Simulation summary

Compound; Symmetry; System; Theory; Mean distance from Ta to its 6 nearest neighbours [Å]
TaNbCN; Pmm2, #25; (2+2) SL; DFT (PBE); 2.249